Calculated properties

When AuSb2GaTe5 (P-3m1, #164) (P-3m1 order with 0% unlike pairs) is calculated with PET-OMat-S (machine-learned potential) (remark: doubtful: it includes the strain energy of another functional's geometry), the energy relative to the P3m1 order is 0.921 meV/atom.
We ran PET-OMat-S (machine-learned potential) on HfVTiN3 (P-3m1, #164) (P-3m1 order with 0% unlike pairs) and found that its energy relative to the P3m1 order is 10.45 meV/atom.
When HfZrVN3 (P-3m1) (P-3m1 order with 33% unlike pairs) is calculated with GGA-PBEsol (remark: doubtful: it includes the strain energy of another functional's geometry), the energy relative to the P3m1 order is 0.424 meV/atom.
We ran rev-vdW-DF2 on WSSe (P-3m1) (P-3m1 order with 15% unlike pairs) and found that its energy relative to the P3m1 order is 2.068 meV/atom.
When InGaP2 (Cm) is calculated with HSE (remark: doubtful: it includes the strain energy of another functional's geometry), the energy relative to the P3m1 order is -8.919 meV/atom.
When TiTaNbC3 (P-3m1, #164) (P-3m1 order with 33% unlike pairs) is calculated with revTPSS (remark: doubtful: it includes the strain energy of another functional's geometry), the energy relative to the P3m1 order is 0.145 meV/atom.
When TiW3Al2C2 (P-3m1) (P-3m1 order with 17% unlike pairs) is calculated with GGA-PBE (remark: doubtful: it includes the strain energy of another functional's geometry), the energy relative to the P3m1 order is 0.340 meV/atom.
When ordered AlSe0.25S0.75 (P-6m2, #187) is calculated with MACE-MPA-0 (machine-learned potential) (remark: doubtful: it includes the strain energy of another functional's geometry), the energy relative to the P3m1 order is -1.048 meV/atom.
When Sn3S2Se4 (P-3m1, #164) (P-3m1 order with 17% unlike pairs) is calculated with PBE+D3(BJ), the energy relative to the P3m1 order is 0.266 meV/atom.
We ran LAK on TaNbVN3 (P-6m2, #187) (P-6m2 order with 14% unlike pairs) (remark: doubtful: it includes the strain energy of another functional's geometry) and found that its energy relative to the P3m1 order is -0.362 meV/atom.
When HfTaMoC3 (P-3m1) (P-3m1 order with 0% unlike pairs) is calculated with TPSS (remark: doubtful: it includes the strain energy of another functional's geometry), the energy relative to the P3m1 order is 14.34 meV/atom.
When Hf2ZrMoN4 (P-6m2, #187) (P-6m2 order with 14% unlike pairs) is calculated with TPSS (remark: doubtful: it includes the strain energy of another functional's geometry), the energy relative to the P3m1 order is 3.174 meV/atom.